DFT results

At the HSE level, Te on the O site (Te_O) in baddeleyite (ZrO2) (charge +1, spin 1/2, on the O site with 3 Zr at a mean 2.09 Å, about C1 symmetry, nucleus: Zr with 6 O at 2.04 to 2.31 Å and 1 Te at 2.71 Å, 2.71 Å from the atom with the most spin) (remark: this charge is never the stable one; the isotropic part lacks core polarization) shows an axial hyperfine parameter b of ⁹¹Zr (defined by A∥ = a + 2b) of -13.8 MHz.